First-principles data

With r2SCAN+U+rVV10, we obtain for CoTeO4 [Pnc2] a maximum altermagnetic spin splitting of 0.32 eV, a mean altermagnetic spin-splitting energy ⟨ΔE⟩ of 0.039 eV and an energy by which the lowest altermagnetic ordering is favored over its best non-AM competitor of 0.0 meV per magnetic atom.
With the filling of voids (a learned potential's choice of filling), we obtain for A15 V3Si [Pm-3n] (element: N) a number of N atoms inserted per formula unit of 1.
With r2SCAN+rVV10, we obtain for KCu4S3 [P4/mmm] a formation energy from the elements of -0.5 eV per atom.
With PBE, we obtain for Ni4CuB4 [Immm] a shear modulus of 94 GPa and an E of 247 GPa.
Calculations on Cs2TlYI6 [Fm-3m] with HSEsol yield a total magnetic moment per atom of 0.0 μB per atom.
With r2SCANh, we obtain for LiMgP [P-43m] a computed min. direct gap of 2.47 eV, a ρ_calc of 1.90 g/cm^3 and a formation energy ΔE_cp relative to the most competing phases of 21 meV per atom.
With r2SCAN, we obtain for TaRhPt [Imm2] a ρ_calc of 17.17 g/cm^3, a formation energy ΔE_cp relative to the most competing phases of 61 meV per atom, a cohesive energy E_c of 7.01 eV per atom and a DOS at E_F of 0.60 per eV per atom.
Calculations on Sr3Co2IrO9 [Cm] with r2SCAN+U yield a V/N of 12 A^3/atom.
With r2SCAN, we obtain for ScAlSi [Cmcm] a formation energy from the elements of -0.5 eV per atom.
With PBE, we obtain for La2RhAsTe [P63/mmc] a ρ_calc of 7.13 g/cm^3, a cohesive energy E_c of 5.34 eV per atom and a DOS at E_F of 0.05 per eV per atom.
With PBE0, we obtain for Rb2LiAlF6 [Fm-3m] a computed electronic band gap of 10.5 eV.
Calculations on WAl2 [Cmcm] with PBE yield a ρ_calc of 8.61 g/cm^3, a cohesive energy E_c of 5.18 eV per atom and a DOS at E_F of 0.27 per eV per atom.
Calculations on Ca5Mn2O8 [Immm] with r2SCAN+U yield a formation energy from the elements of -2.8 eV per atom.
Calculations on V3O4F2 [Pmn21] with r2SCAN+U yield a V/N of 11 A^3/atom.
Calculations on LaCoN3 [C2/m] with HSE06 yield a computed min. direct gap of 1.81 eV.
Calculations on TlAl3Te5 [P21] with r2SCAN yield a total magnetic moment per atom of 0.0 μB per atom.